Simulation summary

| formula | symmetry | system | theory | remark | formation energy [eV] |
|---|---|---|---|---|---|
| monoclinic TaNb$_{7}$AsP$_{7}$ | P2 | neutral $\mathrm{As_{P}}$ (site 3 of 5), pure-element reservoirs, 32-atom supercell | PBEsol | - | 0.80 |
| In7GaP5As3 | P3m1 | neutral P vacancy (site 2 of 5), 48-atom cell, from the pure elements | r²SCAN | - | 2.94 |
| triclinic In$_{7}$GaPAs$_{7}$ | P1 | neutral $\mathrm{Vac_{In}}$ (site 3 of 7), pure-element reservoirs, 32-atom supercell | r²SCAN | - | 3.66 |
| hexagonal WNi$_{2}$ | P6/mmm | neutral $\mathrm{C_{i}}$, nickel-rich, 36 atoms/cell | r2SCAN+rVV10 | - | 0.39 |
| K2NaInAs2 | C2/c | neutral In-on-K antisite, 24-atom cell, from the pure elements | PET-OMat-S (machine-learned potential) | - | 1.19 |
| monoclinic In$_{2}$Ga$_{2}$S$_{5}$Se | C2 | neutral $\mathrm{Vac_{S}}$ (site 2 of 3), pure-element reservoirs, 30-atom supercell | r2SCAN+D3(BJ) | doubtful: this method may have relaxed the cell to another structure than the given one | 3.29 |
| cubic Sc$_{6}$In$_{2}$N | Fm$\bar{3}$m | neutral $\mathrm{H_{i}}$, pure-element reservoirs, 36-atom supercell | r²SCAN | - | -0.70 |
| KIn2ClBr2 | I4/mmm | neutral K vacancy, 30-atom cell, from the pure elements | r²SCAN | - | 3.24 |
| cubic Cr$_{6}$AlP | Pm$\bar{3}$ | neutral $\mathrm{Vac_{Al}}$, pure-element reservoirs, 32-atom supercell | HSE06 | doubtful: it includes the strain energy of another functional's geometry | 3.28 |
| tetragonal Mg$_{5}$PdAl | P4/mmm | neutral $\mathrm{Vac_{Al}}$, pure-element reservoirs, 56-atom supercell | PBEsol | doubtful | 0.82 |
| ScAl2N3 | P3m1 | neutral Al vacancy (site 2 of 4), 48-atom cell, from the pure elements | HSE06 | doubtful: it includes the strain energy of another functional's geometry | 8.78 |
| tetragonal ScHfSb | P4/nmm | neutral $\mathrm{Sb_{Sc}}$, pure-element reservoirs, 24-atom supercell | PBEsol | - | 2.66 |